B on Si's site next to P on Si's site in 4H-SiC (P63mc) was studied in r2SCAN meta-GGA, where its lowest energy found relative to the nearest-neighbour configuration for defects 4.36 Å apart in charge state 0 equals 0.14 eV. Within r2SCAN meta-GGA, a defect pair of substitutional Mg on the Zn site and substitutional Cl on the O site in wurtzite zinc(II) oxide is found to have a lowest energy found relative to the nearest-neighbour configuration for defects 3.23 Å apart in charge state +1 of -0.16 eV, a lowest energy found relative to the nearest-neighbour configuration for defects 3.79 Å apart in charge state +1 of -0.15 eV and a lowest energy found relative to the nearest-neighbour configuration for defects 4.57 Å apart in charge state +1 of -0.13 eV. A defect pair of a N vacancy and substitutional O on the N site in wurtzite gallium(III) nitride was studied in r2SCAN meta-GGA, where its lowest energy found relative to the nearest-neighbour configuration for defects 4.5 Å apart in charge state +4 equals -0.39 eV. Within r2SCAN meta-GGA, a defect pair of substitutional Te on the As site and substitutional Te on the As site in cubic aluminum arsenide is found to have a lowest energy found relative to the nearest-neighbour configuration for defects 5.68 Å apart in charge state +2 of -0.09 eV. A defect pair of an O vacancy and substitutional Al on the Mg site in periclase (magnesia) was studied in r2SCAN meta-GGA, where its lowest energy found relative to the nearest-neighbour configuration for defects 3.64 Å apart in charge state +3 equals -0.18 eV and its lowest energy found relative to the nearest-neighbour configuration for defects 4.7 Å apart in charge state +3 equals -0.18 eV. Within r2SCAN meta-GGA, a defect pair of substitutional Zr on the In site and substitutional Hf on the In site in bixbyite indium(III) oxide (Ia-3, cubic) is found to have a lowest energy found relative to the nearest-neighbour configuration for defects 5.08 Å apart in charge state +2 of 0.00 eV and a lowest energy found relative to the nearest-neighbour configuration for defects 5.13 Å apart in charge state +2 of -0.01 eV. A defect pair of a Ga vacancy and substitutional Si on the Ga site in zinc-blende gallium(III) arsenide (F-43m, cubic) was studied in r2SCAN meta-GGA, where its lowest energy found relative to the nearest-neighbour configuration for defects 5.67 Å apart in charge state -2 equals 0.25 eV. Within r2SCAN meta-GGA, a defect pair of an Al vacancy and substitutional C on the N site in wurtzite aluminum nitride (P63mc, hexagonal) (remark: C_N–v_Al(-4) may not be converged; C_N–v_Al can rearrange into a lower defect) is found to have a lowest energy found relative to the nearest-neighbour configuration for defects 3.08 Å apart in charge state -4 of -0.55 eV, a lowest energy found relative to the nearest-neighbour configuration for defects 3.64 Å apart in charge state -4 of -0.78 eV and a lowest energy found relative to the nearest-neighbour configuration for defects 4.37 Å apart in charge state -4 of -0.92 eV. Within r2SCAN meta-GGA, O on N's site next to Si on B's site in BN (F-43m) is found to have a lowest energy found relative to the nearest-neighbour configuration for defects 2.99 Å apart in charge state +2 of -0.27 eV. Within r2SCAN meta-GGA, a defect pair of substitutional Ta on the Zr site and substitutional Sc on the Zr site in monoclinic zirconium dioxide (P21/c, monoclinic) is found to have a lowest energy found relative to the nearest-neighbour configuration for defects 4.56 Å apart in charge state 0 of 0.10 eV. Within r2SCAN meta-GGA, a defect pair of substitutional Lu on the Hf site and substitutional F on the O site in monoclinic hafnia is found to have a lowest energy found relative to the nearest-neighbour configuration for defects 3.57 Å apart in charge state 0 of 0.29 eV, a lowest energy found relative to the nearest-neighbour configuration for defects 3.73 Å apart in charge state 0 of 0.32 eV, a lowest energy found relative to the nearest-neighbour configuration for defects 3.92 Å apart in charge state 0 of 0.29 eV, a lowest energy found relative to the nearest-neighbour configuration for defects 4.28 Å apart in charge state 0 of 0.32 eV, a lowest energy found relative to the nearest-neighbour configuration for defects 4.52 Å apart in charge state 0 of 0.30 eV and a lowest energy found relative to the nearest-neighbour configuration for defects 4.77 Å apart in charge state 0 of 0.29 eV. Within r2SCAN meta-GGA, a defect pair of substitutional B on the Si site and substitutional As on the Si site in zinc-blende Si0.5Ge0.5 (alloy with ordered site occupancy) (remark: As_Si–B_Si(0) can rearrange into a lower defect) is found to have a lowest energy found relative to the nearest-neighbour configuration for defects 5.55 Å apart in charge state 0 of 0.10 eV. A defect pair of a substitutional Bi atom and a substitutional Al atom in diamond-cubic germanium was studied in r2SCAN meta-GGA, where its lowest energy found relative to the nearest-neighbour configuration for defects 4.01 Å apart in charge state 0 equals 0.15 eV, its lowest energy found relative to the nearest-neighbour configuration for defects 4.71 Å apart in charge state 0 equals 0.16 eV and its lowest energy found relative to the nearest-neighbour configuration for defects 5.68 Å apart in charge state 0 equals 0.21 eV. Within r2SCAN meta-GGA, a defect pair of an O vacancy and substitutional Hf on the Al site in alpha-aluminum oxide (R-3c, rhombohedral) is found to have a lowest energy found relative to the nearest-neighbour configuration for defects 3.22 Å apart in charge state +3 of -0.35 eV, a lowest energy found relative to the nearest-neighbour configuration for defects 3.43 Å apart in charge state +3 of -0.36 eV, a lowest energy found relative to the nearest-neighbour configuration for defects 3.56 Å apart in charge state +3 of -0.36 eV, a lowest energy found relative to the nearest-neighbour configuration for defects 3.86 Å apart in charge state +3 of -0.37 eV, a lowest energy found relative to the nearest-neighbour configuration for defects 4.16 Å apart in charge state +3 of -0.53 eV and a lowest energy found relative to the nearest-neighbour configuration for defects 4.33 Å apart in charge state +3 of -0.53 eV. Within r2SCAN meta-GGA, a defect pair of substitutional Zn on the Ga site and substitutional Cd on the Ga site in zinc-blende gallium(III) phosphide is found to have a lowest energy found relative to the nearest-neighbour configuration for defects 5.45 Å apart in charge state -2 of -0.12 eV. Within r2SCAN meta-GGA, a defect pair of substitutional Zn on the Ga site and substitutional Be on the Ga site in zinc-blende gallium antimonide is found to have a lowest energy found relative to the nearest-neighbour configuration for defects 6.13 Å apart in charge state -2 of -0.07 eV.